Calculated properties

Si5C2Sn3 in Cm, -1% uniaxial strain along [010]
functional: r²SCAN
density of states within about 0.2 eV of the Fermi level: 0.166 states/eV per atom
uniaxial stress, positive in tension: -1.336 GPa

BaAu2Al2 in P4/nmm, at 0.5 GPa
functional: TM
density of states within about 0.2 eV of the Fermi level: 0.612 states/eV per atom

Ru4TiGe3 in #47
functional: PBEsol+SOC
density of states within about 0.2 eV of the Fermi level: 0.207 states/eV per atom

CdAg7 in #225
functional: N12-SX
density of states within about 0.2 eV of the Fermi level: 0.245 states/eV per atom

Fe3MnHf4 in #123
functional: HSE06
density of states within about 0.2 eV of the Fermi level: 0.223 states/eV per atom
spin polarisation near the Fermi level: -43.28 %
largest spin moment on one atom: 1.151 μB

InAu2Ti3 in #123, under 4 GPa pressure
functional: r²SCAN
density of states within about 0.2 eV of the Fermi level: 0.680 states/eV per atom
spin polarisation near the Fermi level: 14.55 %

Mn4N in Pm-3m, +0.8% uniaxial strain along [111]
functional: r²SCAN
density of states within about 0.2 eV of the Fermi level: 0.847 states/eV per atom
spin polarisation near the Fermi level: -64.96 %
largest spin moment on one atom: 3.972 μB
experimental value: unstrained Mn4N (Pm-3m): ordered moment 3.8 μB (for Mn, 1a site)

AgCo7 in #42, under biaxial strain of +3% in the (001) plane
functional: PBEsol
density of states within about 0.2 eV of the Fermi level: 1.021 states/eV per atom
spin polarisation near the Fermi level: -70.09 %
largest spin moment on one atom: 1.670 μB
mean in-plane stress, positive in tension: 9.706 GPa

In3BN2P2 in P3m1, -3.6% biaxial strain in the (0001) plane
functional: r²SCAN
density of states within about 0.2 eV of the Fermi level: 0.119 states/eV per atom
energy relative to the unstrained cell: 29.76 meV/atom
mean in-plane stress, positive in tension: -7.810 GPa

Co3MoSi4 in #146, under biaxial strain of +1% in the (0001) plane
functional: LDA (VWN)
density of states within about 0.2 eV of the Fermi level: 0.753 states/eV per atom

CoSr2O3H in #71
functional: rMS-RPBEl
density of states within about 0.2 eV of the Fermi level: 0.279 states/eV per atom
spin polarisation near the Fermi level: -67.25 %
largest spin moment on one atom: 0.474 μB

Zr2Si in #140, +0.75% axial strain in the [001] direction
functional: optB88-vdW
density of states within about 0.2 eV of the Fermi level: 0.565 states/eV per atom